BaMgBi₂ (space group I4/mmm, No. 139) by SevenNet-0 (machine-learned potential) (remark: without LO-TO splitting) → highest-frequency Γ mode without LO–TO splitting 185 1/cm
Ba₃GeO (space group Pm-3m, No. 221) by SevenNet-0 (machine-learned potential) (remark: without LO-TO splitting) → highest-frequency Γ mode without LO–TO splitting 203 1/cm
C₄H₄O₂ (space group P-1, No. 2), under 1 GPa pressure by r2SCAN+D3(BJ) (remark: without LO-TO splitting) → highest-frequency Γ mode without LO–TO splitting 3124 1/cm
UNi2In (space group Fm-3m) by BEEF-vdW (remark: without LO-TO splitting) → highest-frequency Γ mode without LO–TO splitting 152 1/cm
Ir₅Al (space group P4/mmm, No. 123) by PBEsol (remark: without LO-TO splitting) → highest-frequency Γ mode without LO–TO splitting 333 1/cm
MgZrRhIn (space group F-43m, No. 216) by optB86b-vdW (remark: without LO-TO splitting) → highest-frequency Γ mode without LO–TO splitting 292 1/cm
LaSeCl (space group Pmmn, No. 59) by PET-OMat-S+D3(BJ) (machine-learned potential) (remark: without LO-TO splitting) → highest-frequency Γ mode without LO–TO splitting 199 1/cm
W₂CrMo (space group P4/mmm, No. 123) by PBEsol (remark: without LO-TO splitting) → highest-frequency Γ mode without LO–TO splitting 294 1/cm
Mg₂CuAs₂O₈ (space group P-1, No. 2) by PET-OMat-S (machine-learned potential) (remark: without LO-TO splitting) → highest-frequency Γ mode without LO–TO splitting 850 1/cm
PtS (space group P42/mmc) by PET-OMAD-S (machine-learned potential) (remark: without LO-TO splitting) → highest-frequency Γ mode without LO–TO splitting 461 1/cm
CrPd₂Ag₆ (space group C2/m, No. 12) by MACE-MPA-0 (machine-learned potential) (remark: without LO-TO splitting) → highest-frequency Γ mode without LO–TO splitting 170 1/cm
CaLuSeS (space group P4mm) by PBEsol (remark: without LO-TO splitting) → highest-frequency Γ mode without LO–TO splitting 320 1/cm
Ru₂CoAl₃ (space group P4/mmm, No. 123) by MACE-MPA-0 (machine-learned potential) (remark: without LO-TO splitting) → highest-frequency Γ mode without LO–TO splitting 328 1/cm
Au2CuIn (space group Pmmn) by PBEsol (remark: without LO-TO splitting) → highest-frequency Γ mode without LO–TO splitting 173 1/cm
MnPd₃Cu₄ (space group Immm, No. 71) by MACE-MPA-0 (machine-learned potential) (remark: without LO-TO splitting) → highest-frequency Γ mode without LO–TO splitting 217 1/cm
SnSO₃ (space group P2₁/m, No. 11) by LDA (remark: without LO-TO splitting) → highest-frequency Γ mode without LO–TO splitting 891 1/cm